the Hf_Si defect near the orthorhombic Hf<sub>0.5</sub>Zr<sub>0.5</sub>O<sub>2</sub>(100)/amorphous SiO<sub>2</sub> interface (1.0 Å deep in the a-SiO<sub>2</sub> layer measured from interface 2, bonded to 5 O) was studied in TASK (remark: one site in one model; a metastable level in HSE06; involves a charge at which the stack's own anions bond to each other; the same calculation in HSE06 missed its lab check), where its (+2/+1) charge transition level above the VBM of orthorhombic Hf<sub>0.5</sub>Zr<sub>0.5</sub>O<sub>2</sub> equals 1.23 eV.